compound & case & theory & remark & result \\
\hline
reaction H2* → 2 H* on Ru(0001) precovered with 1.3 chd per nm² & 1.59 nm² cell, chd: 1,3-cyclohexadiene & harmonic transition-state theory on RPBE//rev-vdW-DF2 & the search may have missed a lower arrangement of the layer & decadic logarithm of the forward rate coefficient in s⁻¹ at 200 °C 12.1; decadic logarithm of the forward rate coefficient in s⁻¹ at 300 °C 12.3; decadic logarithm of the forward rate coefficient in s⁻¹ at 400 °C 12.4; common logarithm of the rate constant of the back reaction in s⁻¹ per site, at 300 °C and unit coverages 7.4; log₁₀ of the reaction probability per gas-surface collision at 300 °C, without blocking by the layer -0.2 \\
reaction step from Al(CH3)3F* and MoF5* to Al(CH3)2F* and Mo(CH3)F5* on the Mo(321) facet & - & harmonic transition-state theory on optB88-vdW//rev-vdW-DF2 & the same calculation in rev-vdW-DF2 missed its lab check on barriers; a bond is so stretched that an adsorbate may be little more than its pieces; the barrier may be far too high, as the path may not begin at the reactant's lowest pose; only an estimate, as no saddle converged & log10 of the forward rate constant in s⁻¹ at 200 °C, per site at unit coverages 0.0; log10 of the forward rate constant in s⁻¹ at 300 °C, per site at unit coverages 2.2; log10 of the forward rate constant in s⁻¹ at 400 °C, per site at unit coverages 3.8 \\